DFT results

| Formula | Symmetry | System | Functional | Remark | Result |
|---|---|---|---|---|---|
| cubic diamond (carbon) | - | Li substitutional (LiC), -2 charge state, S = 1/2, near-C3v symmetry | HSE06 | - | net spin on all the C atoms 0.92 electrons; net spin on all the Li atoms 0.08 electrons |
| ordered Hf0.5Zr0.5O2 | Pc, #7 | C–Sc defect pair (CO–ScHf), polar orthorhombic phase, alternating Hf/Zr (001) layers, charge state 0, S = 1/2, O site coordinated by 2 Hf and 1 Zr (average distance 2.11 Å), approximately C1 symmetry | HSE06 | this charge is never the stable one | net spin on all the C atoms 0.60 electrons; net spin on all the Hf atoms 0.09 electrons; net spin on all the O atoms 0.23 electrons; net spin on all the Sc atoms 0.01 electrons; net spin on all the Zr atoms 0.07 electrons |
| diamond-cubic germanium | Fd-3m, #227 | C in an interstitial position (C_i), experimental lattice parameters, charge state +1, S = 1/2, approximately C_2v symmetry | PBEsol on HSE06 geometries | - | net spin on all the C atoms 0.51 electrons; net spin on all the Ge atoms 0.49 electrons |
| 4H-carborundum | - | Re atom occupying a Si lattice site (ReSi), 4H host, h site of the Si sublattice, 0 charge state, spin-1/2, near-Cs symmetry | DD-PBE0 on HSE06 geometries | a mean over unlike nuclei or directions | net spin on all the C atoms 0.14 electrons; net spin on all the Re atoms 0.71 electrons; net spin on all the Si atoms 0.14 electrons |
| monoclinic HfO2 | P21/c | C on O's site next to La on Hf's site, charge 0, spin 1/2, on the O site with 4 Hf at a mean 2.20 Å, about C1 symmetry | PBEsol on HSE06 geometries | - | net spin on all the C atoms 0.54 electrons; net spin on all the Hf atoms 0.09 electrons; net spin on all the La atoms 0.03 electrons; net spin on all the O atoms 0.34 electrons |